{"formula": "CsB2C6", "sg": "Amm2, no. 38", "case": "uniaxial strain ∥ [010]: +1.6%", "xc": "LDA", "remark": "doubtful: the k-mesh, or the interpolation on it, may be too coarse", "D(E) averaged from about 0.2 eV below to about 0.2 eV above EF [states/eV per atom]": 0.235}
{"formula": "α-Ta5Si3", "sg": "I4/mcm, no. 140", "case": "-3% equibiaxial strain in (110), other strain components zero", "xc": "PBE", "calculated energy band gap [eV]": 0.00, "experiment": "unstrained Ta5Si3 (I4/mcm): band gap = 0 eV (metallic, no gap)"}
{"formula": "HfSiO4", "sg": "I41md", "case": "at 5 GPa", "xc": "HSE06@PBE", "calculated smallest valence-to-conduction band gap at the same k-point [eV]": 5.362}
{"formula": "Ta", "sg": "Im-3m", "xc": "r2SCAN", "D(E) averaged from about 0.2 eV below to about 0.2 eV above EF [states/eV per atom]": 1.252, "average vF [10⁵ m/s]": 6.194, "G_VRH [GPa]": 66.66, "aggregate Young's modulus Y (VRH) [GPa]": 180.3, "elastic modulus C11 [GPa]": 274.2, "elastic modulus C12 [GPa]": 167.9, "experiment": "shear modulus = 68.9 GPa, Young's modulus = 190 GPa (wire, 0.08 mm diameter), C11 = 267 GPa (bcc, single crystal, 298 K), C12 = 161 GPa (single crystal, 300 K)"}